With TASK on r2SCAN geometries, we obtain for AlN:C (P63mc, [C] = 3.0×10²¹ cm⁻³, 6.25% of Al sites) (periodic neutral dopants, r2SCAN lattice of the undoped material, dopant site symmetry m, SOC not included) (remark: not checked against measurements; one dopant per cell can't show mixed charge states) a free-carrier-to-dopant ratio n_free/N_dop (carriers in host bands) of 0.00.
Calculations on Si3Ge (P-4m2) with N on 3.12% of the Ge sites (3.8×10²⁰ cm⁻³) (ordered alloy, periodic array of neutral dopants, at the undoped r2SCAN lattice, site symmetry m, no spin-orbit coupling) with TASK on r2SCAN geometries (remark: not checked against measurements; another form is close in energy, and other methods may prefer it; one dopant per cell can't show mixed charge states) yield a free-carrier-to-dopant ratio n_free/N_dop (carriers in host bands) of 0.00.
With LAK on r2SCAN geometries, we obtain for InGaZnO4 (space group R3m) with 6.25% Pb substitution on the Zn sublattice (7.7×10²⁰ cm⁻³) (crystalline, Ga and Zn in distinct layers, ordered neutral dopants, lattice constants fixed at pristine r2SCAN values, dopant site symmetry m, SOC neglected) (remark: not checked against measurements; one dopant per cell can't show mixed charge states) a free-carrier-to-dopant ratio n_free/N_dop (carriers in host bands) of 0.00.
Calculations on 2H-phase WSe2 (P63/mmc) with 12.5% substitution of V for W (dopant density 2.0×10²¹ cm⁻³) (layered bulk crystal, periodic neutral dopants, pristine r2SCAN+rVV10 cell, no SOC) with HSE06 on r2SCAN+rVV10 geometries (remark: not checked against measurements; one dopant per cell can't show mixed charge states) yield a free-carrier-to-dopant ratio n_free/N_dop (carriers in host bands) of 0.00.